DFT results

Within RPBE on r2SCAN geometries, slip on (110) with slip vector [001] in cubic NiAl in Pm-3m (under 2% tensile biaxial strain in the plane) (remark: not checked against measurements) is found to have a unstable stacking fault energy (relaxed only along the normal) of 1175 mJ/m².

Within LDA on r2SCAN geometries, slip by 1/2[1-10] on (111) in InP in F-43m (in the shuffle set, under 2% tensile biaxial strain in the plane) (remark: not checked against measurements) is found to have a unstable stacking fault energy (relaxed only along the normal) of 984 mJ/m².